formula	system	theory	remark	mean O-In ICOHP for added O bonded to 1 In and 1 P [eV]	average ICOBI bond order of the O–In bonds of added O bonded to 1 In and 1 P	mean O–P bond ICOHP for added O coordinated by 1 In and 1 P atoms [eV]	mean O–P ICOBI bond order of added O atoms bonded to 1 In and 1 P
InP(110) surface carrying 24.5 adsorbed oxygen atoms per nm², with no adsorbates beforehand	1.47 nm² slab cell	r2SCAN+rVV10	a rebuilt layer, which a real surface needn't reach; from a provisional projection	-4.49	0.53	-11.35	0.92